According to r2SCAN, an In atom (bonded to 6 O; 3.07 Å from the defect) at an O vacancy holding two H (charge +2; as one H on metal and a hydroxyl; the missing O was bonded to 2 In and 2 Ga; nearest metals Ga at 1.8 Å, In at 2.0 Å, Ga at 2.4 Å, In at 2.6 Å and In at 3.7 Å) in amorphous InGaZnO4 (cooled at 270 K/ps) (remark: not checked against measurements; a learned potential made the glass; without the cell's charged background, about 0.2 eV higher per unit of positive charge; with the core hole its sign may differ) has an initial-state ΔBE(In 1s) vs. the In mean in the defect-free film of -0.03 eV and an In 1s binding energy shift in the initial-state approximation, relative to the same atom without the defect of 0.16 eV.
According to r2SCAN, an In atom (bonded to 5 O; 3.63 Å from the defect) at interstitial H (charge -1; as a hydroxyl; nearest metals In at 2.7 Å, In at 2.7 Å, In at 2.9 Å, In at 3.0 Å and Ga at 3.0 Å) in amorphous indium gallium zinc oxide with an atomic ratio of In:Ga:Zn = 3:1:1 (remark: not checked against measurements; a learned potential made the glass; metals trap two of the electrons, and in HSE06 such forms are almost never as stable as charge +1; without the cell's charged background, about 0.2 eV higher per unit of positive charge; with the core hole its sign may differ) has an initial-state ΔBE(In 1s) vs. the In mean in the defect-free film of 0.20 eV and an In 1s binding energy shift in the initial-state approximation, relative to the same atom without the defect of 0.02 eV.
At the r2SCAN level, an In atom (neighbours O at 2.07, 2.09, 2.14, 2.24 and 2.29 Å; nearest metal Zn at 3.02 Å) in amorphous indium gallium zinc oxide with an atomic ratio of In:Ga:Zn = 1:3:2 (undefected host, quenched structure no. 5) (remark: not checked against measurements; a learned potential made the glass) shows an initial-state ΔBE(In 1s) vs. the In mean in the defect-free film of -0.23 eV.
At the r2SCAN level, an In atom (bonded to 6 O; 3.13 Å from the defect) at interstitial H (charge -1; as a hydroxyl; nearest metals Zn at 2.3 Å, Zn at 2.3 Å, Zn at 2.5 Å, In at 2.7 Å and In at 3.1 Å) in amorphous indium gallium zinc oxide with an atomic ratio of In:Ga:Zn = 4:2:3 (remark: not checked against measurements; a learned potential made the glass; it may ionize in a larger cell; metals trap two of the electrons, and in HSE06 such forms are almost never as stable as charge +1; without the cell's charged background, about 0.2 eV higher per unit of positive charge; with the core hole its sign may differ) shows an initial-state ΔBE(In 1s) vs. the In mean in the defect-free film of -0.95 eV and an In 1s binding energy shift in the initial-state approximation, relative to the same atom without the defect of -0.64 eV.
According to r2SCAN, an In atom (bonded to 4 O; 2.19 Å from the defect) at an O vacancy (charge +2; the missing O was bonded to 3 In; nearest metals In at 2.2 Å, In at 2.2 Å, In at 2.8 Å, In at 3.3 Å and In at 3.6 Å) in amorphous oxide of In and Zn in the atomic ratio 2:1 (remark: not checked against measurements; a learned potential made the glass; includes a lasting rearrangement of the glass; without the cell's charged background, about 0.2 eV higher per unit of positive charge; with the core hole its sign may differ) has an initial-state ΔBE(In 1s) vs. the In mean in the defect-free film of 0.73 eV and an In 1s binding energy shift in the initial-state approximation, relative to the same atom without the defect of 0.48 eV.
At the r2SCAN level, an In atom (bonded to 6 O; 2.82 Å from the defect) at interstitial H (charge -1; as a hydroxyl; nearest metals Zn at 2.3 Å, Zn at 2.4 Å, Zn at 2.8 Å, Zn at 2.8 Å and In at 2.8 Å) in amorphous In-Ga-Zn oxide (In:Ga:Zn = 5:1:6) (remark: not checked against measurements; a learned potential made the glass; it may ionize in a larger cell; metals trap two of the electrons, and in HSE06 such forms are almost never as stable as charge +1; includes a lasting rearrangement of the glass; without the cell's charged background, about 0.2 eV higher per unit of positive charge; with the core hole its sign may differ) shows an initial-state ΔBE(In 1s) vs. the In mean in the defect-free film of -0.60 eV and an In 1s binding energy shift in the initial-state approximation, relative to the same atom without the defect of -0.12 eV.
At the r2SCAN level, an In atom (bonded to 5 O; 3.79 Å from the defect) at interstitial H (charge +1; as a hydroxyl; nearest metals Ga at 2.5 Å, In at 2.7 Å, Ga at 2.9 Å, Ga at 3.2 Å and In at 3.2 Å) in amorphous oxide of In and Ga in the atomic ratio 3:1 (remark: not checked against measurements; a learned potential made the glass; without the cell's charged background, about 0.2 eV higher per unit of positive charge; with the core hole its sign may differ) shows an initial-state ΔBE(In 1s) vs. the In mean in the defect-free film of 0.26 eV and an In 1s binding energy shift in the initial-state approximation, relative to the same atom without the defect of 0.13 eV.
According to r2SCAN, an In atom (bonded to 5 O; to 4 O without the defect; 3.26 Å from the defect) at an O vacancy holding one H (charge -1; as H on metal; the missing O was bonded to 3 In and 1 Zn; nearest metals In at 2.0 Å, In at 2.1 Å, Zn at 2.3 Å, In at 2.5 Å and Zn at 3.3 Å) in amorphous indium gallium zinc oxide with an atomic ratio of In:Ga:Zn = 2:1:1 (remark: not checked against measurements; a learned potential made the glass; it may ionize in a larger cell; metals trap two of the electrons, and in HSE06 such forms are almost never as stable as charge +1; includes a lasting rearrangement of the glass; without the cell's charged background, about 0.2 eV higher per unit of positive charge; with the core hole its sign may differ) has an initial-state ΔBE(In 1s) vs. the In mean in the defect-free film of -0.31 eV and an In 1s binding energy shift in the initial-state approximation, relative to the same atom without the defect of -0.22 eV.
According to r2SCAN, an In atom (bonded to 6 O; 2.81 Å from the defect) at interstitial H (charge +1; as a hydroxyl; nearest metals Zn at 2.1 Å, Zn at 2.4 Å, In at 2.6 Å, In at 2.7 Å and Zn at 2.7 Å) in amorphous oxide of In and Zn in the atomic ratio 1:3 (remark: not checked against measurements; a learned potential made the glass; includes a lasting rearrangement of the glass; without the cell's charged background, about 0.2 eV higher per unit of positive charge; with the core hole its sign may differ) has an initial-state ΔBE(In 1s) vs. the In mean in the defect-free film of -0.17 eV and an In 1s binding energy shift in the initial-state approximation, relative to the same atom without the defect of 0.22 eV.
According to r2SCAN, an In atom (neighbours O at 2.05, 2.13, 2.22 and 2.30 Å; H at 1.89 Å; nearest metal Ga at 2.95 Å; 1.89 Å from the defect) at an O vacancy holding one H (charge +1; as H on metal; the missing O was bonded to 2 In and 1 Zn; nearest metals In at 2.1 Å, In at 2.1 Å, Zn at 2.2 Å, In at 3.2 Å and Zn at 3.2 Å) in amorphous indium gallium zinc oxide with an atomic ratio of In:Ga:Zn = 5:1:3 (remark: not checked against measurements; a learned potential made the glass; without the cell's charged background, about 0.2 eV higher per unit of positive charge; with the core hole its sign may differ) has an initial-state ΔBE(In 1s) vs. the In mean in the defect-free film of 1.01 eV and an In 1s binding energy shift in the initial-state approximation, relative to the same atom without the defect of 0.51 eV.
According to r2SCAN, an In atom (bonded to 5 O; 3.04 Å from the defect) at interstitial H (charge +1; as a hydroxyl; nearest metals In at 2.7 Å, In at 2.7 Å, In at 2.9 Å, Ga at 2.9 Å and In at 3.0 Å) in amorphous In-Ga oxide (In:Ga = 1:1) (remark: not checked against measurements; a learned potential made the glass; without the cell's charged background, about 0.2 eV higher per unit of positive charge; with the core hole its sign may differ) has an initial-state ΔBE(In 1s) vs. the In mean in the defect-free film of -0.26 eV and an In 1s binding energy shift in the initial-state approximation, relative to the same atom without the defect of 0.04 eV.
At the r2SCAN level, an In atom (bonded to 6 O; to 5 O without the defect; 2.59 Å from the defect) at interstitial H (charge -1; as a hydroxyl; nearest metals In at 2.6 Å, In at 2.6 Å, Ga at 2.7 Å, Zn at 2.8 Å and In at 3.1 Å) in amorphous indium gallium zinc oxide with an atomic ratio of In:Ga:Zn = 3:1:2 (remark: not checked against measurements; a learned potential made the glass; it may ionize in a larger cell; metals trap two of the electrons, and in HSE06 such forms are almost never as stable as charge +1; without the cell's charged background, about 0.2 eV higher per unit of positive charge; with the core hole its sign may differ) shows an initial-state ΔBE(In 1s) vs. the In mean in the defect-free film of 0.41 eV and an In 1s binding energy shift in the initial-state approximation, relative to the same atom without the defect of -0.36 eV.
According to r2SCAN, an In atom (neighbours O at 2.08, 2.13, 2.17 and 2.24 Å; H at 1.89 Å; nearest metal In at 3.17 Å; 1.88 Å from the defect) at an O vacancy holding one H (charge +1; as H on metal; the missing O was bonded to 3 In; nearest metals In at 1.9 Å, In at 2.0 Å, In at 2.9 Å, In at 3.6 Å and In at 3.7 Å) in a-In2O3 (remark: not checked against measurements; a learned potential made the glass; without the cell's charged background, about 0.2 eV higher per unit of positive charge; with the core hole its sign may differ) has an initial-state ΔBE(In 1s) vs. the In mean in the defect-free film of 0.78 eV and an In 1s binding energy shift in the initial-state approximation, relative to the same atom without the defect of 0.60 eV.
At the r2SCAN level, an In atom (bonded to 4 O; 3.78 Å from the defect) at interstitial H (charge -1; as H on metal; nearest metals In at 1.7 Å, In at 3.1 Å, In at 3.2 Å, Ga at 3.4 Å and Ga at 3.5 Å) in amorphous indium gallium zinc oxide with an atomic ratio of In:Ga:Zn = 2:2:1 (remark: not checked against measurements; a learned potential made the glass; usually not the lowest form at this charge; includes a lasting rearrangement of the glass; without the cell's charged background, about 0.2 eV higher per unit of positive charge; with the core hole its sign may differ) shows an initial-state ΔBE(In 1s) vs. the In mean in the defect-free film of -0.12 eV and an In 1s binding energy shift in the initial-state approximation, relative to the same atom without the defect of -0.01 eV.
At the r2SCAN level, an In atom (bonded to 5 O and 1 H; to 5 O without the defect; 2.32 Å from the defect) at interstitial H (charge -1; as H on metal; nearest metals Ga at 1.5 Å, In at 2.3 Å, Zn at 2.5 Å, Zn at 2.5 Å and Zn at 3.1 Å) in amorphous indium gallium zinc oxide with an atomic ratio of In:Ga:Zn = 1:1:4 (remark: not checked against measurements; a learned potential made the glass; usually not the lowest form at this charge; includes a lasting rearrangement of the glass; without the cell's charged background, about 0.2 eV higher per unit of positive charge; with the core hole its sign may differ) shows an initial-state ΔBE(In 1s) vs. the In mean in the defect-free film of 0.01 eV and an In 1s binding energy shift in the initial-state approximation, relative to the same atom without the defect of -0.08 eV.
At the r2SCAN level, an In atom (bonded to 5 O; to 6 O without the defect; 2.65 Å from the defect) at an O vacancy holding one H (charge +1; as H on metal; the missing O was bonded to 3 In and 1 Ga; nearest metals In at 2.1 Å, Ga at 2.2 Å, In at 2.3 Å, In at 2.7 Å and Zn at 3.0 Å) in amorphous In-Ga-Zn oxide (In:Ga:Zn = 4:1:1) (remark: not checked against measurements; a learned potential made the glass; without the cell's charged background, about 0.2 eV higher per unit of positive charge; with the core hole its sign may differ) shows an initial-state ΔBE(In 1s) vs. the In mean in the defect-free film of 0.29 eV and an In 1s binding energy shift in the initial-state approximation, relative to the same atom without the defect of 0.10 eV.
According to r2SCAN, an In atom (neighbours O at 2.01, 2.04 and 2.07 Å; H at 1.77 Å; nearest metal Ga at 3.32 Å; 1.77 Å from the defect) at an O vacancy holding two H (charge +2; as one H on metal and a hydroxyl; the missing O was bonded to 3 In; nearest metals In at 1.8 Å, In at 2.3 Å, In at 2.3 Å, In at 3.2 Å and In at 3.6 Å) in amorphous indium gallium zinc oxide with an atomic ratio of In:Ga:Zn = 10:1:1 (remark: not checked against measurements; a learned potential made the glass; without the cell's charged background, about 0.2 eV higher per unit of positive charge; with the core hole its sign may differ) has an initial-state ΔBE(In 1s) vs. the In mean in the defect-free film of 0.74 eV and an In 1s binding energy shift in the initial-state approximation, relative to the same atom without the defect of 0.64 eV.
At the r2SCAN level, an In atom (bonded to 6 O; 3.87 Å from the defect) at interstitial H (charge -1; as H on metal; nearest metals Zn at 1.6 Å, In at 2.0 Å, Zn at 2.8 Å, Zn at 3.5 Å and Zn at 3.6 Å) in amorphous indium gallium zinc oxide with an atomic ratio of In:Ga:Zn = 2:1:2 (remark: not checked against measurements; a learned potential made the glass; usually not the lowest form at this charge; without the cell's charged background, about 0.2 eV higher per unit of positive charge; with the core hole its sign may differ) shows an initial-state ΔBE(In 1s) vs. the In mean in the defect-free film of -0.18 eV and an In 1s binding energy shift in the initial-state approximation, relative to the same atom without the defect of -0.06 eV.